Computed values

Q: What does r²SCAN and r²SCAN+rVV10 give for Sr2CaS3 in Immm?
A: The electronic permittivity is 4.40, the ionic permittivity is 6.38, the refractive index is 2.10, the birefringence is 0.002, the reflectance below the gap is 0.126 and the electronic polarisability is 19.6 Å³ per formula unit.

Q: What does r2SCAN give for Cd4OS3 in Pmn2_1?
A: The electronic permittivity is 5.58, the ionic permittivity is 4.19, the refractive index is 2.36, the birefringence is 0.033, the reflectance below the gap is 0.164 and the electronic polarisability is 26.2 Å³ per formula unit.

Q: What does r²SCAN and r²SCAN+rVV10 give for Tl2O in R-3m?
A: The electronic permittivity is 12.4, the ionic permittivity is 15.0, the refractive index is 3.52, the birefringence is 0.238, the reflectance below the gap is 0.311 and the electronic polarisability is 12.8 Å³ per formula unit.

Q: What does HSE06 give for CuP2O6 (copper metaphosphate) in C2/c?
A: The electronic permittivity is 2.70, the refractive index is 1.64, the birefringence is 0.069, the reflectance below the gap is 0.059 and the electronic polarisability is 9.27 Å³ per formula unit.

Task: estimate the r²SCAN+U and HSE06 result for MgMn3O7 in R-3.
Answer: electronic permittivity 5.25, ionic permittivity 6.78, refractive index 2.29, birefringence 0.792, reflectance below the gap 0.154 and electronic polarisability 16.7 Å³ per formula unit

Task: estimate the r2SCAN result for BaBe2(BO3)2 in Fddd.
Answer: electronic permittivity 2.83, ionic permittivity 6.10, refractive index 1.68, birefringence 0.073, reflectance below the gap 0.065 and electronic polarisability 10.8 Å³ per formula unit

Q: What does HSE06 give for LaInIrO6 in P-31c?
A: The electronic permittivity is 5.66, the refractive index is 2.38, the birefringence is 0.243, the reflectance below the gap is 0.167 and the electronic polarisability is 18.7 Å³ per formula unit.

Q: What does r2SCAN give for K2TiF6 (potassium hexafluorotitanate) in P6_3mc?
A: The electronic permittivity is 2.19, the ionic permittivity is 5.27, the refractive index is 1.48, the birefringence is 0.015, the reflectance below the gap is 0.038 and the electronic polarisability is 9.10 Å³ per formula unit.
Measurements on K2TiF6 (P-3m1) find a refractive index of 1.475 (at 589 nm).

Q: What does r2SCAN give for La3CdAlS7 in P6_3?
A: The electronic permittivity is 6.35, the ionic permittivity is 11.8, the refractive index is 2.52, the birefringence is 0.003, the reflectance below the gap is 0.186 and the electronic polarisability is 43.2 Å³ per formula unit.

Q: What does HSE06 give for Sr3GeSe4 in Pmn2_1?
A: The electronic permittivity is 5.68, the refractive index is 2.38, the birefringence is 0.091, the reflectance below the gap is 0.167 and the electronic polarisability is 34.2 Å³ per formula unit.

Task: estimate the r2SCAN result for Sr4SnO6 in R-3c.
Answer: electronic permittivity 3.63, ionic permittivity 11.5, refractive index 1.90, birefringence 0.037, reflectance below the gap 0.097 and electronic polarisability 19.0 Å³ per formula unit

Task: estimate the HSE06 result for Cs2PdI2Cl4 in I4/mmm.
Answer: electronic permittivity 5.93, refractive index 2.43, birefringence 1.334, reflectance below the gap 0.174 and electronic polarisability 42.7 Å³ per formula unit

Task: estimate the r²SCAN+U and HSE06 result for Sr4MnF10 in I4/m.
Answer: electronic permittivity 2.17, ionic permittivity 6.49, refractive index 1.47, birefringence 0.001, reflectance below the gap 0.036 and electronic polarisability 15.2 Å³ per formula unit

Task: estimate the r2SCAN result for ScAs3O9 in Cc.
Answer: electronic permittivity 3.01, ionic permittivity 4.61, refractive index 1.74, birefringence 0.030, reflectance below the gap 0.072 and electronic polarisability 18.4 Å³ per formula unit

Q: What does HSE06 give for GaGeSbSe in P3m1?
A: The electronic permittivity is 10.1, the refractive index is 3.17, the birefringence is 0.393, the reflectance below the gap is 0.271 and the electronic polarisability is 19.6 Å³ per formula unit.

Task: estimate the r²SCAN and HSE06 result for Ba2Cu(OH)6 (barium hexahydroxocuprate(II)) in P2_1/c.
Answer: electronic permittivity 2.99, ionic permittivity 7.85, refractive index 1.73, birefringence 0.032, reflectance below the gap 0.071 and electronic polarisability 15.5 Å³ per formula unit

Task: estimate the HSE06 result for MgNiF4 in I4_1md.
Answer: electronic permittivity 2.17, refractive index 1.47, birefringence 0.021, reflectance below the gap 0.037 and electronic polarisability 4.42 Å³ per formula unit

Q: What does HSE06 give for KB21H18 in C2?
A: The electronic permittivity is 2.93, the refractive index is 1.71, the birefringence is 0.138, the reflectance below the gap is 0.069 and the electronic polarisability is 35.3 Å³ per formula unit.

Task: estimate the r2SCAN result for HfTi2Pt4Sb4 in I-42m.
Answer: electronic permittivity 17.2, ionic permittivity 3.47, refractive index 4.15, birefringence 0.094, reflectance below the gap 0.374 and electronic polarisability 48.6 Å³ per formula unit

Task: estimate the r²SCAN and r²SCAN+rVV10 result for Si2SeS3 in Cm.
Answer: electronic permittivity 4.11, ionic permittivity 1.16, refractive index 2.03, birefringence 0.391, reflectance below the gap 0.115 and electronic polarisability 18.5 Å³ per formula unit

Task: estimate the r²SCAN and r²SCAN+rVV10 result for 6H-CdI2 in P3m1.
Answer: electronic permittivity 4.83, ionic permittivity 4.91, refractive index 2.20, birefringence 0.178, reflectance below the gap 0.140 and electronic polarisability 14.4 Å³ per formula unit
Experiment gives CdI2 (phase not stated) an electronic permittivity of 4.6 (in the basal plane, infrared reflectivity), a refractive index of 2.7 (at 600 nm) and a size of the birefringence of 0.3 (single crystal, at 400 nm, approximate, uniaxial negative, near absorption threshold).

Q: What does HSE06 give for MgMnTe2 in P-4m2?
A: The electronic permittivity is 5.50, the refractive index is 2.34, the birefringence is 0.019, the reflectance below the gap is 0.162 and the electronic polarisability is 18.4 Å³ per formula unit.

Q: What does r²SCAN+U and HSE06 give for CaMn(SeO4)2 in I-4m2?
A: The electronic permittivity is 2.98, the ionic permittivity is 7.31, the refractive index is 1.73, the birefringence is 0.097, the reflectance below the gap is 0.071 and the electronic polarisability is 14.8 Å³ per formula unit.

Task: estimate the r²SCAN+rVV10 and PBEsol result for KGdTe4 in P4/nbm.
Answer: electronic permittivity 12.1, ionic permittivity 2.98, refractive index 3.47, birefringence 1.646, reflectance below the gap 0.306 and electronic polarisability 38.1 Å³ per formula unit

Task: estimate the r2SCAN result for Sr10O(PO4)6 in P3 (remark: has imaginary modes).
Answer: electronic permittivity 2.78, refractive index 1.67, birefringence 0.001, reflectance below the gap 0.062, electronic polarisability 53.0 Å³ per formula unit and highest polar longitudinal frequency 1111 cm-1

Q: What does r²SCAN and r²SCAN+rVV10 give for NaNdSe2 in R-3m?
A: The electronic permittivity is 5.64, the ionic permittivity is 8.55, the refractive index is 2.38, the birefringence is 0.307, the reflectance below the gap is 0.166 and the electronic polarisability is 15.6 Å³ per formula unit.

Q: What does HSE06 give for BaNiF4 (barium nickel fluoride) in Cmc2_1?
A: The electronic permittivity is 2.39, the refractive index is 1.55, the birefringence is 0.040, the reflectance below the gap is 0.046 and the electronic polarisability is 6.61 Å³ per formula unit.

Q: What does HSE06 give for La2CuPdO6 in P2_1/c?
A: The electronic permittivity is 7.16, the refractive index is 2.68, the birefringence is 0.177, the reflectance below the gap is 0.208 and the electronic polarisability is 19.8 Å³ per formula unit.

Q: What does r2SCAN give for ZnGaAlO4 in Imma?
A: The electronic permittivity is 3.53, the ionic permittivity is 6.06, the refractive index is 1.88, the birefringence is 0.033, the reflectance below the gap is 0.093 and the electronic polarisability is 7.54 Å³ per formula unit.

Q: What does HSE06 give for NiTa2F12 in P-1?
A: The electronic permittivity is 2.28, the refractive index is 1.51, the birefringence is 0.008, the reflectance below the gap is 0.041 and the electronic polarisability is 13.8 Å³ per formula unit.

Task: estimate the r²SCAN and r²SCAN+rVV10 result for BaLaCuTe2Se in Cmcm.
Answer: electronic permittivity 7.65, ionic permittivity 6.82, refractive index 2.77, birefringence 0.106, reflectance below the gap 0.220 and electronic polarisability 30.3 Å³ per formula unit

Q: What does HSE06 give for La2Ti2O7 in C2/m?
A: The electronic permittivity is 3.62, the refractive index is 1.90, the birefringence is 0.043, the reflectance below the gap is 0.097 and the electronic polarisability is 20.2 Å³ per formula unit.